Simulation summary

- hafnium tin tungsten oxide (HfSnW2O10) (space group Pm, No. 6): r2SCANh (remark: doubtful: it includes the strain energy of another functional's geometry) energy of mixing from SnWO5 and HfWO5 in the Pm structure 14.1 meV/atom